Simulation summary

crystal & space group & case & method & remark & result \\
\hline
TaBSn$_{2}$ & P3m1 & - & rSCAN & - & E$_{f}$ 0.5 eV atom⁻¹ \\
ZrNbSi2 & Pmmm & at 10 GPa & PET-OMAD-S (machine-learned potential) & - & average volume per atom 15 Å³ per atom \\
K$_{2}$TaBiO$_{6}$ & Fm$\bar{3}$m & - & DFT (PBEsol) & without LO-TO splitting & ω$_{max}$(Γ) 823 cm-1 \\
ZrTi$_{3}$V$_{2}$N$_{6}$ & Pmm2 & - & DFT (r2SCAN) & - & D(E) averaged from about 0.4 eV below to about 0.4 eV above E$_{F}$ 0.563 states/eV per atom \\
TiWCo2 & P4/mmm & on the lattice of TiWRu2 & DFT (PBEsol) & - & mean nearest-neighbor separation 2.616 Å; mean bond length between the Co site and its 13 nearest neighbours 2.776 Å \\
ZrCoP & F$\bar{4}$3m & - & DFT (PBE) & - & bulk elastic modulus 167 GPa \\
hexagonal perovskite RbNiCl$_{3}$ & - & +2% uniaxial strain parallel to [0001] & PBE0 & - & net magnetic moment μ 0.4 μ_B/atom \\
Tl$_{2}$CO$_{3}$ & C2/m & - & DFT (r2SCAN) & - & calculated direct band gap 2.967 eV \\